Ge vacancy near the SiO2/strained Si0.75Ge0.25(110) interface (in-plane lattice parameter of Si), at a depth of 2.9 Å in the Si0.75Ge0.25 from interface 1, with 1 Ge + 3 Si as nearest neighbors by HSE (remark: one site in one model; this method missed its lab check) => transition level above valence band of Si0.75Ge0.25 (-1/-2) 0.77 eV, transition level below conduction band of Si0.75Ge0.25 (-1/-2) 0.13 eV, transition level above valence band of amorphous SiO2 (-1/-2) 4.58 eV, transition level below conduction band of amorphous SiO2 (-1/-2) 2.89 eV
Si vacancy with added 2 H near the interface of pseudomorphic Si0.75Ge0.25 on Si(001), z = 3.4 Å into Si, with z = 0 at interface 1 by HSE (remark: one site in one model; one charge is only metastable; this method missed its lab check) => transition level above valence band of Si0.75Ge0.25 (+2/+1) -0.34 eV, transition level above valence band of Si0.75Ge0.25 (+1/0) -0.26 eV, transition level above valence band of Si0.75Ge0.25 (-1/-2) 1.04 eV
near-interface hydrogen interstitial in HfO2/SiO2/strained Si0.75Ge0.25(001) (lattice-matched in plane to Si), 1.3 Å into amorphous SiO2 from interface 1, the upper Si0.75Ge0.25(001) face against SiO2, bonded to 1 Si at charge +1 and to 1 Si at charge -1 by TASK (remark: one site in one model; one charge is only metastable; its rebonding leaves an atom further out short of a bond; the same calculation in HSE06 missed its lab check) => transition level above valence band of Si0.75Ge0.25 (0/-1) -0.31 eV